SO2 adsorbed on the (0001) face of β-Si3N4 carrying 6.0 × 10¹⁴ cm⁻² NH2 and 6.0 × 10¹⁴ cm⁻² NH, non-dissociative adsorption, θ = 0.67 nm⁻² by r2SCAN+rVV10 => shortest bond from adsorbate S to surface N 2.27 Å, shortest hydrogen bond (N-H···O, from the surface's H to the acceptor) 2.20 Å, largest change in S-O bond length on adsorption 0.022 Å